Crystal  Method  Remark  Result
K on top of GaAs(110)  r2SCAN meta-GGA  -  energy per unit interface area -0.336 J m⁻²
TiN on top of GaSb(110)  r²SCAN with HSE06 band edges  this method failed a lab check: a barrier's change between two contacts on one III–V crystal; this method failed a lab check: a barrier's change between two nitrides or other such compounds on Si or Ge  n-type SBH 0.511 eV; p-type SBH 0.0269 eV
Fm-3m PbSe(100) on Pnma Sr3GeO(010)  r²SCAN+rVV10 with HSE06 band edges  -  hole barrier from the film into the substrate -1.31 eV; electron barrier from the substrate into the film -1.66 eV
cubic Cu(111) covered by cubic HfB12(111)  r²SCAN+rVV10  -  interfacial work of separation 4.13 J m⁻²; d_min (film–substrate) 2.13 Å; ΔΦ (film relative to the substrate) 0.490 eV
I4/mmm Pt2Si(100) on R-3m Ba3V2O8(0001), fit 4  r²SCAN+rVV10  this method failed a lab check: work of separation  interfacial work of separation 0.391 J m⁻²
CrRh on top of amorphous Al2O3  r²SCAN with HSE06 band edges  a learned potential made the glass; doubtful  p-type SBH 3.94 eV
tetragonal ThOSe(001) on top of cubic GaAs(100)  r²SCAN+rVV10 with HSE06 band edges  -  hole barrier from the film into the substrate -1.39 eV; electron barrier from the substrate into the film -1.38 eV
Pm-3m AuZn(110) on Fm-3m SrS(100)  r²SCAN+rVV10 with HSE06 band edges  this method failed a lab check: a barrier's change between two metals on one substrate  n-type SBH 1.74 eV; p-type SBH 1.68 eV